Within r2SCAN+rVV10, LuGaO3 in P63cm is found to have a magnetization M of 0.00 μ_B/atom.
Within r²SCAN, cubic Mn$_{7}$InN$_{2}$ in Fm$\bar{3}$m is found to have a shear modulus G of 79 GPa and a modulus of elasticity in tension of 194 GPa.